Crystal & Space group & Case & Method & Remark & Result \\
\hline
amorphous oxide with a metal composition of In:Ga:Zn = 1:1:4 & - & O atom (neighbours Ga at 1.86 Å (which has 3 O), Zn at 1.94 Å (4 O), In at 2.05 Å (6 O); 3.19 Å from the defect) at an O vacancy holding one H (charge -1; as H on metal; the missing O was bonded to 1 Ga and 2 Zn; nearest metals Zn at 1.4 Å, Ga at 1.8 Å, Zn at 2.0 Å, Zn at 3.4 Å and In at 3.6 Å) & HSE06 on r2SCAN geometries & such values missed their lab check; a learned potential made the glass; it may ionize in a larger cell; metals trap two of the electrons, and in HSE06 such forms are almost never as stable as charge +1 & NQCC C_Q for ¹⁷O 5.25 MHz; asymmetry parameter of the nuclear quadrupole interaction 0.87 \\
the transition state of the gas-phase insertion SiBr4 + GeH2 → GeH2BrSiBr3 & - & singlet path & ωB97X-D3(BJ) & - & imaginary frequency ν‡ (absolute value) 147 1/cm; sum of Hirshfeld charges on the atoms of the first reactant 0.04 e \\
NiSi2 & No. 225 & Ru diffusion via vacancies, substitutional on the Ni site, paired with V_Ni & optB86b-vdW on r2SCAN geometries & the same calculation in r2SCAN missed its lab check; an upper bound & E_a for diffusion at constant c_v 3.68 eV \\
gaseous NbF5(py) & - & name: pentafluoro(pyridine)niobium & B2GP-PLYP-D3(BJ)//ωB97X-D3(BJ) & not checked against measurements & IE_v 10.70 eV; first adiabatic ionization energy 10.32 eV; vertical electron affinity 0.58 eV; adiabatic electron affinity (EA_a) 1.24 eV; vertical photodetachment energy of the anion 1.87 eV \\
diffusion of the interstitial N along the coincidence interface of RuAl(110) with O-terminated α-quartz SiO2(0001) & - & 10:6 coincidence cell, rotation angle 0°, SiO2 strained by 1.1% and -1% & DFT-PBEsol & the same calculation in r2SCAN missed its lab check; an idealized interface; not relaxed in its magnetic state; the interface was relaxed in a higher electronic state & defect segregation energy with respect to bulk RuAl (negative = bound) -1.38 eV \\
Si vacancy near the Al2O3/Si(001) interface & - & 8.6 Å into the Si from interface 2, the lower (001) face of Si against Al2O3, at a site bonded to 4 Si & TASK & one site in one model; a nearby site is lower; a lower state of another sort isn't counted; not converged with the cell's size; the same calculation in HSE06 missed its lab check & thermodynamic transition level ε(-1/-2) relative to the Si valence band maximum 0.79 eV \\
amorphous oxide with a metal composition of In:Ga:Zn = 1:1:2 & - & O atom (bonded to 1 In and 2 Ga; 3.46 Å from the defect) at interstitial H (charge +1; as a hydroxyl; nearest metals Zn at 2.5 Å, Zn at 2.5 Å, In at 2.7 Å, In at 2.7 Å and In at 2.7 Å) & HSE06 on r2SCAN geometries & such values missed their lab check; a learned potential made the glass; includes a lasting rearrangement of the glass & NQCC C_Q for ¹⁷O -3.97 MHz \\
O vacancy near the HfO2-on-Si(001) interface after H addition to the defect & - & d = 1.1 Å from interface 1 (upper Si(001)/a-HfO2 interface) into amorphous HfO2 & DFT-HSE06 & one site in one model; not checked against measurements & reaction energy ΔE for passivation with a reservoir of H2 molecules (Fermi level in the middle of the silicon band gap, negative when exothermic) -0.25 eV \\